Q: What does DFT (r2SCAN) give for a neutral La vacancy in monoclinic La2Cu2Ga [C2/m, monoclinic] (35-atom simulation cell)?
A: The density of states within about 0.4 eV of the Fermi level is 0.723 states/eV per atom.

Task: estimate the DFT (r2SCAN) result for a neutral Zr interstitial in MgZr3Pt2PdIn2 [Cm] (27-atom cell).
Answer: density of states within about 0.4 eV of the Fermi level 0.492 states/eV per atom

Task: estimate the HSE12s result for the (10-11) surface of Rh2ZnSn4 [R-3m] (11.1 Å film).
Answer: calculated band gap 0.00 eV

Q: What does MACE-MPA-0 (machine-learned potential) give for the (100) surface of Zn5S4Se [I-4m2] (7.7 Å film)?
A: The surface energy is 0.40 J/m2.

Task: estimate the hybrid DFT (HSE06) result for monoclinic LaYFe2CGe2 [Cm, monoclinic].
Answer: density of states within about 0.4 eV of the Fermi level 0.344 states/eV per atom

Task: estimate the DFT (r2SCAN) result for tetragonal CeIr2Sn2 [P4/nmm, tetragonal].
Answer: net magnetic moment 0.19 μB/atom

Q: What does DFT-PBEsol give for a neutral Pt vacancy (site 1 of 4) in Pt2GeSi [Pmc21] (32-atom cell)?
A: The density of states within about 0.4 eV of the Fermi level is 0.267 states/eV per atom.

Q: What does DFT (r2SCAN) give for a 2D form of rhombohedral MnPdTe2 [R3m, rhombohedral] (1 layer thick)?
A: The density of states within about 0.2 eV of the Fermi level is 0.518 states/eV per atom, the spin polarisation near the Fermi level is 43.10 % and the largest spin moment on one atom is 4.135 μB.

Task: estimate the CHGNet 0.3.0+D3(BJ) (machine-learned potential) result for a (0 1 0)-oriented surface of orthorhombic Rb2LiVS4 [Fddd, orthorhombic] (film 16.3 angstroms in thickness).
Answer: surface energy 0.28 J/m2

Q: What does OFR2 give for a Te atom occupying a Ta lattice site in M'-type GdTaO4 (1 out of 4)?
A: The substitution energy is 7.71 eV.

Q: What does DFT-PBEsol give for a (0 1 0)-oriented surface of monoclinic AgGaTe2 [P21/c, monoclinic] (film 8.2 angstroms in thickness)?
A: The ionization energy is 5.12 eV.

Task: estimate the DFT (r2SCAN) result for C substituting for N (next to 6 Nb) in Nb3MoN4 [P-6m2] (25% C).
Answer: density of states within about 0.4 eV of the Fermi level 0.328 states/eV per atom

Task: estimate the DFT-PBEsol result for a (1 0 0)-oriented surface of tetragonal Ag2HgGeTe4 [I-42m, tetragonal] (film 12.7 angstroms in thickness).
Answer: electron affinity 4.73 eV

Q: What does optB88-vdW give for O substituting for Cl in Hg3AsS4Cl [P63mc] (1 in 4)?
A: The calculated gap between filled and empty levels is 0.165 eV.

Q: What does BLYP give for a Co atom occupying a Cu lattice site (site 2 of 2) in enargite-type Cu3PSe4 (1 out of 12)?
A: The net spin moment of the cell is 2.069 μB and the largest spin moment on one atom is 1.797 μB.

Q: What does PET-MAD-S 1.6 (machine-learned potential) give for a (1 0 0)-oriented surface of tetragonal Ti3Al [I4/mmm, tetragonal] (film 7.9 angstroms in thickness)?
A: The surface energy is 2.03 J/m2.